The neutral Si vacancy (VSi) in rhodium silicide [Pnma] was studied in PBEsol on r2SCAN geometries (remark: not checked against measurements), where its formation energy referenced to bulk Si equals 3.29 eV.

Within DFT (r2SCAN), hydrogen interstitial (H_i) in a-In-Ga-Mg-O with In:Ga:Mg = 1:1:1 (averaged over sites, EF = CBM, ½H2 reference) (remark: a learned potential made the glass; not checked against measurements; some of its traps are shallow in r2SCAN, and may ionise in a larger cell) is found to have an E^f (q = -1) of 0.53 eV.

Within r2SCAN+rVV10//rev-vdW-DF2, CH adsorbed on Si-terminated Mo3Si(110) precovered with 11.8 N per nm² (1.35 nm² cell) (remark: the same calculation in rev-vdW-DF2 missed its lab check on clean surfaces; the surface itself rearranges; the layer rearranges into a higher form than its reference, and a lower one may exist; the layer has a lower arrangement that the search missed; may include a further rebuilding of the surface) is found to have a ΔE_form (ref. CH4(g) and H2(g)) of 0.58 eV and a shift in adsorption energy vs. the clean surface (positive if weaker) of -0.89 eV.

adsorbed HfF2 on Hf/N-terminated HfN(100) was studied in rev-vdW-DF2 (remark: this method missed its lab check), where its formation energy w.r.t. Hf(s) + HF(g) + H2(g) equals -4.18 eV.

Within HISS, Si on C's site near the interface of nitrided SiO2 on the polar faces of 4H-SiC (3.1 Å into the 4H-SiC from interface 2, the C face, (000-1), of 4H-SiC against nitrided SiO2, at a site bonded to 4 Si, Fermi level at the VBM of 4H-SiC, against Si and graphite) (remark: one site in one model; includes a wider rearrangement of the stack; not converged with the cell's size; not checked against measurements) is found to have a defect formation energy E_f for q = +4 of 1.43 eV and a defect formation energy E_f for q = +3 of 1.89 eV.

the O interstitial at SiO2/polar GaN interfaces (3.0 Å into the GaN from interface 1, the Ga face, (0001), of GaN against SiO2, bonded to 4 Ga at charge +2, bonded to 3 Ga + 1 N at charge 0, Fermi level at the VBM of GaN, against O2 molecules) was studied in hybrid DFT (HSE06) (remark: one site in one model; includes a wider rearrangement of the stack; the defect moves or rebonds away from this site; not checked against measurements), where its defect formation energy E_f for q = +2 equals -2.21 eV and its defect formation energy E_f for q = +1 equals -0.83 eV.

Within r2SCAN+rVV10, an O vacancy near the interface between amorphous HfO2 and monolayer MoS2, HfO2 on top (6.1 Å deep in amorphous HfO2 from interface 2, site coordinated to 3 Hf, EF = 0 measured from the VBM of 1L MoS2, molecular O2 reference) (remark: one site in one model; not checked against measurements) is found to have a defect formation energy E_f for q = +1 of 3.86 eV.

interstitial Ga near the interface of amorphous Al2O3 on amorphous InGa3Zn2O8 (1.3 Å into the amorphous InGa3Zn2O8 from interface 1, bonded to 4 O at charge +3, bonded to 1 Ga + 3 O at charge +1, Fermi level at the VBM of amorphous InGa3Zn2O8, against α-Ga) was studied in hybrid DFT (HSE06) (remark: one site in one model; includes a wider rearrangement of the stack; the defect moves or rebonds away from this site; not converged with the cell's size; an unsure charge correction; a hybrid's energy for a metal is a doubtful reference; not checked against measurements), where its defect formation energy E_f for q = +3 equals -9.64 eV, its defect formation energy E_f for q = +2 equals -5.07 eV and its defect formation energy E_f for q = +1 equals -2.74 eV.

Within hybrid DFT (HSE06), interstitial H near the interface of Al2SiO5 on GaN(0001) (1.8 Å into the GaN from interface 1, the Ga face, (0001), of GaN against Al2SiO5, bonded to 1 N at charge +1, bonded to 1 Ga at charge -1, Fermi level at the VBM of GaN, against H2 molecules) (remark: one site in one model; not checked against measurements) is found to have a defect formation energy E_f for q = +1 of -1.24 eV.

SiH2Cl adsorbed on Si-terminated NiSi2(111) precovered with 8.7 Cl per nm² (1.15 nm² cell) was studied in RPBE//rev-vdW-DF2 (remark: the same calculation in rev-vdW-DF2 missed its lab check on clean surfaces; the surface itself rearranges; the layer rearranges into a higher form than its reference, and a lower one may exist), where its formation energy referenced to gas-phase SiH4, HCl and H2 equals 1.22 eV and its shift in adsorption energy vs. the clean surface (positive if weaker) equals 2.18 eV.

Within rev-vdW-DF2, HCO adsorbed on Br-precovered Mo(321) with 6.3 Br atoms per nm² (A = 1.11 nm²) (remark: this method missed its lab check on clean surfaces) is found to have a formation energy referenced to gas-phase CH4, H2O and H2 of 0.82 eV and a shift in adsorption energy vs. the clean surface (positive if weaker) of 0.64 eV.

Within RPBE//rev-vdW-DF2, Al(CH3)Cl adsorbed on Al/Rh-terminated RhAl(110) precovered with 5.9 Al(CH3) per nm² (1.01 nm² cell) (remark: the same calculation in rev-vdW-DF2 missed its lab check on clean surfaces) is found to have a reaction energy to form it from solid aluminum and gaseous CH4, HCl and H2 of -0.41 eV and a shift in adsorption energy vs. the clean surface (positive if weaker) of 1.07 eV.

Al(C2H5)(CH3) on the Al-terminated (110) surface of D0₂₃ ZrAl3 was studied in RPBE//rev-vdW-DF2 (remark: the same calculation in rev-vdW-DF2 missed its lab check; some starts fell apart, so it may be short-lived), where its formation energy w.r.t. Al(s) + CH4(g) + H2(g) equals 2.09 eV.

chlorine interstitial (Cl_i) in amorphous Ga-Zn oxide with Ga:Zn = 1:2 (at a site where it rests at charge -1 as a chloride ion, with Cl bonded to Zn at 2.29 Å, Zn at 2.59 Å, Zn at 2.78 Å, Zn at 2.79 Å, Fermi level at the conduction band minimum, against ½Cl2) was studied in DFT (r2SCAN) (remark: a learned potential made the glass; not checked against measurements; one site in one model; includes a lasting rearrangement of the glass), where its E^f (q = -1) equals -1.36 eV.

HCOO adsorbed on Ir(211) precovered with 1.6 (EtCp) per nm² (1.82 nm² cell) was studied in r2SCAN+rVV10//rev-vdW-DF2 (remark: the same calculation in rev-vdW-DF2 missed its lab check on clean surfaces), where its formation energy referenced to gas-phase H2O, CH4 and H2 equals 0.48 eV.

interstitial H near the SiO2/Si0.5Ge0.5(001) interface, with Si0.5Ge0.5 strained to match Si (1.1 Å into the amorphous SiO2 from interface 2, bonded to 2 Si at charge +1, bonded to 1 Si at charge -1, Fermi level at the VBM of Si0.5Ge0.5, against H2 molecules) was studied in hybrid DFT (HSE06) (remark: one site in one model; its depth differs with its charge; not checked against measurements), where its defect formation energy E_f for q = +1 equals 1.00 eV.

Si-terminated HfSi(210) (lattice constants b < c < a) with adsorbed CH2CH was studied in rev-vdW-DF2 (remark: this method missed its lab check), where its ΔE_form (ref. CH4(g) and H2(g)) equals 1.62 eV.

H interstitial defect in the vicinity of the orthorhombic Hf0.5Zr0.5O2(100)/a-Al2O3 interface (0.9 Å into the orthorhombic Hf0.5Zr0.5O2 from interface 2, bonded to 1 O at charge +1, bonded to 1 Al + 1 Hf + 1 Zr at charge -1, Fermi level at the VBM of orthorhombic Hf0.5Zr0.5O2, against H2 molecules) was studied in HISS (remark: one site in one model; not checked against measurements), where its defect formation energy E_f for q = +1 equals -3.38 eV and its defect formation energy E_f for q = -1 equals 5.39 eV.

adsorbed CH3CC on Co/Si-terminated CoSi2(110) was studied in optB88-vdW//rev-vdW-DF2 (remark: the same calculation in rev-vdW-DF2 missed its lab check), where its ΔE_form (ref. CH4(g) and H2(g)) equals 3.49 eV.

Within hybrid DFT (HSE06), an O vacancy near the interface of SiO2 on Si0.75Ge0.25(110) strained to Si (5.1 Å into the amorphous SiO2 from interface 1, at a site bonded to 2 Si, Fermi level at the VBM of Si0.75Ge0.25, against O2 molecules) (remark: one site in one model; not checked against measurements) is found to have a defect formation energy E_f for q = 0 of 5.44 eV.

Within optB88-vdW//rev-vdW-DF2, NH2 on Rh(211) with 1.7 hfac nm⁻² preadsorbed (1.78 nm² cell, hfac: hexafluoroacetylacetonate) (remark: the same calculation in rev-vdW-DF2 missed its lab check on clean surfaces; the layer has a lower arrangement that the search missed; the search may have missed a lower arrangement of the layer) is found to have a ΔE_form (ref. NH3(g) and H2(g)) of -1.10 eV.

an O vacancy in amorphous Ga-Sn oxide (Ga:Sn = 1:1) (mean over sites, Fermi level at the conduction band minimum, against ½O2) was studied in DD-PBE0 (remark: a learned potential made the glass; not checked against measurements), where its E^f (q = +2) equals 3.92 eV.

atomic H adsorbed on Al/Ni-terminated NiAl(110) precovered with 2.4 acac per nm² (1.64 nm² cell, acac: acetylacetonate) was studied in rev-vdW-DF2 (remark: this method missed its lab check on clean surfaces; the layer rearranges into a lower form than its reference), where its reaction energy of formation from gaseous H2 equals -0.40 eV.

CH3C(O)CHC(CH2)O adsorbed on the Al-terminated Ni2Al3(10-11) surface was studied in RPBE//rev-vdW-DF2 (remark: the same calculation in rev-vdW-DF2 missed its lab check), where its formation energy referenced to gas-phase CH4, H2O and H2 equals 4.22 eV.

Within HSE06 (relaxed in HSE06), an interstitial N2 molecule in amorphous Ga-Zn oxide (Ga:Zn = 1:1) (at a site beside a void where it rests at charge 0 as an N2 molecule, with N bonded to Zn at 2.42 Å, and N bonded to no metal, Fermi level at the conduction band minimum, against N2 gas) (remark: a learned potential made the glass; not checked against measurements; without dispersion; one site in one model) is found to have an E^f (q = 0) of 0.95 eV.

V_Si near the pseudomorphic Ge/Si(001) interface (7.5 Å into the Si from interface 1, at a site bonded to 4 Si, Fermi level at the VBM of Ge, against Si) was studied in hybrid DFT (HSE06) (remark: one site in one model; not checked against measurements), where its defect formation energy E_f for q = 0 equals 4.15 eV, its defect formation energy E_f for q = -1 equals 3.93 eV and its defect formation energy E_f for q = -2 equals 3.83 eV.

a single F-for-O substitution in an amorphous oxide with cation composition In:Ga:Zn = 1:4:1 (at an O site with original bond lengths of 1.82 and 1.83 Å (Ga–O) and 2.02 Å (Zn–O), EF at the CBM, relative to ½F2 and ½O2) was studied in DD-PBE0 (remark: a learned potential made the glass; not checked against measurements; one site in one model; it settled at another place or with other bonds; includes a lasting rearrangement of the glass), where its E^f (q = +1) equals 0.01 eV.

Within RPBE//rev-vdW-DF2, HCOO on the cymene-covered Ru(10-15) surface (0.6 cymene nm⁻²) (1.69 nm² cell, cymene: p-cymene) (remark: the same calculation in rev-vdW-DF2 missed its lab check on clean surfaces; the search may have missed a lower arrangement of the layer) is found to have a formation energy referenced to gas-phase H2O, CH4 and H2 of 0.97 eV.

atomic H adsorbed on Si-terminated NbSi2(10-12) precovered with 3.9 SiCl per nm² (1.53 nm² cell) was studied in RPBE//rev-vdW-DF2 (remark: the same calculation in rev-vdW-DF2 missed its lab check on clean surfaces), where its reaction energy of formation from gaseous H2 equals 0.04 eV and its shift in adsorption energy vs. the clean surface (positive if weaker) equals 0.36 eV.

oxygen interstitial (O_i) in amorphous In-Ga oxide with In:Ga = 1:2 (where, in charge state 0, a peroxide bond joins an O with 1.91 and 1.94 Å bonds to Ga and an O with 1.99 and 2.03 Å bonds to Ga, EF at the conduction band bottom, referenced to half the energy of O2) was studied in DD-PBE0 (remark: a learned potential made the glass; not checked against measurements, and a related check on crystals missed; one site in one model; includes a lasting rearrangement of the glass), where its E^f (q = -2) equals -2.06 eV.

SiH3 on Si-terminated C54 TiSi2(111) with a preadsorbed fluorine density of 15.4 × 10¹⁴ atoms/cm² (A = 1.36 nm²) was studied in r2SCAN+rVV10//rev-vdW-DF2 (remark: the same calculation in rev-vdW-DF2 missed its lab check on clean surfaces; the surface itself rearranges; the layer rearranges into a lower form than its reference; the layer has a lower arrangement that the search missed; may include a further rebuilding of the surface), where its ΔE_form (ref. SiH4(g) and H2(g)) equals 0.69 eV and its shift in adsorption energy vs. the clean surface (positive if weaker) equals 1.11 eV.

Within hybrid DFT (HSE06), interstitial oxygen near the interface between amorphous HfO2 and the underlying amorphous InGa3Zn2O8 (depth 3.4 Å in amorphous HfO2 measured from interface 2, bonds to 2 Hf and 1 O in the +2 charge state and to 3 Hf in the -2 state, Fermi energy at the VBM of a-InGa3Zn2O8, referenced to molecular O2) (remark: one site in one model; the defect moves or rebonds away from this site; its depth differs with its charge; not checked against measurements) is found to have a defect formation energy E_f for q = -1 of 2.81 eV and a defect formation energy E_f for q = -2 of 4.05 eV.